| compound | space group | case | expt. | theory | remark | result |
|---|---|---|---|---|---|---|
| monoclinic Cu₂SiS₃ | Cc, no. 9 | S vacancy defect, position 4a, x/a = 0.37, y/b = 0.42, z/c = 0.12 | - | r2SCAN with HSE06 band edges | further charges may be stable | (0/−) acceptor level above the valence band 1.77 eV; (0/−) acceptor level below the conduction band 0.68 eV; (−/2−) double acceptor level above the valence band 1.97 eV; (−/2−) double acceptor level below the conduction band 0.48 eV |
| (0001) VFe₄AlSi₂ surface | R3̄m, no. 166 | Fe termination above Si, from the bulk band edges | - | r2SCAN | - | CBM depth below vacuum 3.1 eV |
| FeNi₈ | I4/mmm, no. 139 | isolated Cu impurity | - | r2SCAN | it replaces Ni; with a chemical potential of 0.0 eV for the replaced atom | ΔH_sol (elemental solute reference) 0.28 eV |
| (100) La₃Sn surface | Pm3̄m, no. 221 | LaSn termination above 2 La | - | r2SCAN | - | electron work function 2.6 eV |
| aluminium monosulfide | C2/m, no. 12 | - | - | r2SCAN+rVV10 | - | layer thickness z_max − z_min from atomic coordinates 5.41 Å; interlayer d-spacing of the bulk 6.94 Å; distance of closest approach between atoms of different layers 3.67 Å |
| Ag2InGaSe4 | I-4 | (110) surface, ending in Se over AgIn, from the bulk band edges | - | HSE06 | - | ionization energy 6.0 eV |
| chlorargyrite (silver monochloride) | - | (110) face, AgCl termination above AgCl, from the bulk band edges | AgCl (Fm-3m): ionisation energy 7.55 eV (UPS) | r2SCAN | - | ionization energy 6.5 eV |
| silver tetrathioarsenate | Pmn2₁, no. 31 | native Ag interstitial, growth conditions most conducive to defect formation | - | r2SCAN with HSE06 band edges | further charges may be stable | formation energy E_f of the defect with charge +1 for a Fermi level at the top of the valence band -0.18 eV; formation energy E_f of the defect with charge 0 for a Fermi level at the top of the valence band 1.11 eV; formation energy E_f of the defect with charge -1 for a Fermi level at the top of the valence band 2.25 eV |
| GaSiSe₃ | P3̄1m, no. 162 | - | - | r2SCAN+rVV10 | - | volume per atom 23 Å3/atom |
| (105) Ir₄PtAl₅ surface | P4/mmm, no. 123 | Ir₄PtAl₅ termination above Ir₄PtAl₅ | - | r2SCAN | - | azimuthally averaged tensile surface stress 4.2 N/m |
| YSbSe₃ | P2₁/m, no. 11 | Y on the Sb site, growth conditions most conducive to defect formation | - | r2SCAN+rVV10 with HSE06 band edges | - | formation energy E_f of the defect with charge 0 for a Fermi level at the top of the valence band 0.07 eV |
| (0001) Sr₃Ag₂Al₇ surface | R3̄m, no. 166 | half a layer of Al termination above Sr | - | r2SCAN | - | outward displacement of the outermost Al atoms relative to the slab centre -0.34 Å |
| ScRh2Ge | I4/mmm | (001) surface, ending in half a plane of Rh over ScGe | - | r2SCAN | - | electron work function 4.3 eV |
| (0001) SrIn₃ surface | P6₃/mmc, no. 194 | SrIn₃ termination above SrIn₃ | - | r2SCAN | - | electron work function 3.3 eV |
| LaY₇O₁₂ | I2₁2₁2₁, no. 24 | - | - | r2SCAN | - | formation energy from the elements -3.8 eV per atom |
| K₂AgAs₃Se₆ | P2₁/c, no. 14 | Sr-on-Ag substitution | - | r2SCAN+rVV10 with HSE06 band edges | further charges may be stable | (+/−) transition level above the valence band 1.37 eV; (+/−) transition level below the conduction band 0.77 eV |